Simulation summary

crystal & symmetry & system & theory & remark & surface energy γ [J m⁻²] \\
\hline
tetragonal Li3Cd2SiAs & P-4m2 & (201) slab & DFT-r2SCAN & may be polar & 0.7 \\
TlAgS & Pnma & (201) surface & DFT-r2SCAN & - & 0.3 \\
monoclinic Cs2RbHf3Ge3SbO16 & Pc & (010) slab & DFT-r2SCAN & perhaps lowered by a distortion & 1.1 \\
orthorhombic Si2(CN2)N2 & Aea2 & (110) slab & DFT-r2SCAN & perhaps lowered by a distortion & 1.5 \\
tetragonal SrCu2Si2 & I4/mmm & (103) slab & DFT-r2SCAN & - & 1.0 \\
RbCu3Se2 & R-3m & (11-23) surface & r2SCAN+rVV10 & - & 0.1 \\
K4Zn7Sn6Sb10 & R3c & (0001) surface & DFT-r2SCAN & - & 0.4 \\
monoclinic Ba2Pt5Au & P2/m & (001) slab & DFT-r2SCAN & - & 0.8 \\
spinel MgIn2O4 & - & (210) slab & DFT-r2SCAN & - & 1.5 \\
rhombohedral ZrNb3O6 & R-3 & (21-31) slab & DFT-r2SCAN & - & 1.3 \\
orthorhombic NaAgIn2S4 & Imma & (110) slab & DFT-r2SCAN & - & 0.4 \\
monoclinic ZnSi2PN5 & Cm & (010) slab & DFT-r2SCAN & - & 1.8 \\
monoclinic Gd2O3 & C2/m & (40-1) slab & DFT-r2SCAN & - & 1.1 \\
PrWN3 & Pna21 & (111) surface & DFT-r2SCAN & - & 1.5 \\
Zr8Tc & R32 & (11-23) surface & DFT-r2SCAN & perhaps lowered by a distortion & 1.5 \\
monoclinic LaSeS & P21/c & (100) slab & DFT-r2SCAN & - & 0.6 \\
Lu3O4F & C2/c & (100) surface & DFT-r2SCAN & perhaps lowered by a distortion & 2.0 \\
trigonal OsBeGe & P3112 & (0001) slab & DFT-r2SCAN & - & 2.0 \\
hexagonal Sc2B2S & P-6m2 & (10-11) slab & DFT-r2SCAN & - & 1.6 \\
half-Heusler TiFeSb & - & (331) slab & DFT-r2SCAN & - & 1.6 \\
YRh2In & Fm-3m & (210) surface & DFT-r2SCAN & - & 1.6 \\
K2CuHgSiAs3 & Pm & (011) surface & r2SCAN+rVV10 & - & 0.4 \\
Pd3S & R32 & (10-11) surface & DFT-r2SCAN & - & 0.1 \\
orthorhombic CuGaS2 & Pca21 & (012) slab & DFT-r2SCAN & - & 0.6 \\